Calculated properties

K2SrZrSe4 (P2/m) | r2SCAN+rVV10 | electron density of states mass 1.1 m_e | effective density of conduction states at 300 K 3e+19 per cm³ | distance to the next conduction band 1.05 eV | hole mass 0.59 m_e | hole density of states mass 0.78 m_e | effective density of valence states at 300 K 1.7e+19 per cm³
Cs2CuBr5 (I4mm) | r2SCAN+rVV10 | electron density of states mass 7.0 m_e | effective density of conduction states at 300 K 4.6e+20 per cm³ | distance to the next conduction band 3.92 eV | hole mass 2.1 m_e | hole density of states mass 3.1 m_e | effective density of valence states at 300 K 1.4e+20 per cm³
LiHoW₂O₈ (#13) | r2SCAN | electron density of states mass 5.4 m_e | effective density of conduction states at 300 K 3.2e+20 per cm³ | distance to the next conduction band 0.00 eV | hole mass 3.4 m_e | hole density of states mass 4.1 m_e | effective density of valence states at 300 K 2.1e+20 per cm³
K2U2MoO10 (P21/c) | r2SCAN | electron density of states mass 15 m_e | effective density of conduction states at 300 K 1.5e+21 per cm³ | distance to the next conduction band 0.00 eV | hole mass 7.0 m_e | hole density of states mass 7.4 m_e | effective density of valence states at 300 K 5.1e+20 per cm³
C₁₆H₁₄CuIN₂S₃ (#2) | r2SCAN+rVV10 | electron density of states mass 3.9 m_e | effective density of conduction states at 300 K 1.9e+20 per cm³ | distance to the next conduction band 0.04 eV | hole mass 28 m_e | hole density of states mass 12 m_e | effective density of valence states at 300 K 1e+21 per cm³
Rb₂V₃F₈ (#12) | r2SCAN+U | electron density of states mass 0.38 m_e | effective density of conduction states at 300 K 5.9e+18 per cm³ | distance to the next conduction band of its spin 1.44 eV | distance to the conduction bottom of the other spin 0.11 eV | hole mass 39 m_e | hole density of states mass 19 m_e
K₂HgSiTe₄ (#121) | r2SCAN+rVV10 | electron density of states mass 0.32 m_e | effective density of conduction states at 300 K 4.6e+18 per cm³ | distance to the next conduction band 2.23 eV | hole mass 0.92 m_e | hole density of states mass 4.1 m_e | effective density of valence states at 300 K 2.1e+20 per cm³
LaPO4 (P6222) | r2SCAN | electron density of states mass 26 m_e | effective density of conduction states at 300 K 3.3e+21 per cm³ | distance to the next conduction band 0.00 eV | hole mass 5.3 m_e | hole density of states mass 4.9 m_e | effective density of valence states at 300 K 2.7e+20 per cm³
RbNa₂BiCl₆ (#146) | r2SCAN+rVV10 | electron density of states mass 1.3 m_e | effective density of conduction states at 300 K 3.7e+19 per cm³ | distance to the next conduction band 0.34 eV | hole mass 9.2 m_e | hole density of states mass 14 m_e | effective density of valence states at 300 K 1.3e+21 per cm³
ScGeMoO₆ (#102) | r2SCAN+U | electron density of states mass 12 m_e | effective density of conduction states at 300 K 1e+21 per cm³ | distance to the next conduction band of its spin 0.02 eV | hole mass 6.6 m_e | hole density of states mass 11 m_e | effective density of valence states at 300 K 9.6e+20 per cm³
NaCeS2 (R-3m) | r2SCAN | electron density of states mass 8.3 m_e | effective density of conduction states at 300 K 6e+20 per cm³ | distance to the next conduction band of its spin 0.00 eV | distance to the conduction bottom of the other spin 0.20 eV | hole mass 29 m_e | hole density of states mass 22 m_e
SrGa4O7 (Pmn21) | r2SCAN | electron density of states mass 0.36 m_e | effective density of conduction states at 300 K 5.4e+18 per cm³ | distance to the next conduction band 1.03 eV | hole mass 5.6 m_e | hole density of states mass 11 m_e | effective density of valence states at 300 K 9.6e+20 per cm³
CsTc(O₂)₂NCl (#19) | r2SCAN | electron density of states mass 15 m_e | effective density of conduction states at 300 K 1.5e+21 per cm³ | distance to the next conduction band 0.00 eV | hole mass 38 m_e | hole density of states mass 22 m_e | effective density of valence states at 300 K 2.6e+21 per cm³
BiCrGeO₆ (#102) | r2SCAN+U | electron density of states mass 0.33 m_e | effective density of conduction states at 300 K 4.7e+18 per cm³ | distance to the next conduction band of its spin 0.99 eV | hole mass 4.8 m_e | hole density of states mass 6.1 m_e | effective density of valence states at 300 K 3.8e+20 per cm³
CsHg3Cl7 (C2/m) | r2SCAN+rVV10 | electron density of states mass 0.55 m_e | effective density of conduction states at 300 K 1e+19 per cm³ | distance to the next conduction band 1.24 eV | hole mass 2.2 m_e | hole density of states mass 5.7 m_e | effective density of valence states at 300 K 3.4e+20 per cm³
K₃Ca₂RuO₆ (#12) | r2SCAN | electron density of states mass 17 m_e | effective density of conduction states at 300 K 1.7e+21 per cm³ | distance to the next conduction band of its spin 0.00 eV | hole mass 8.5 m_e | hole density of states mass 12 m_e | effective density of valence states at 300 K 1.1e+21 per cm³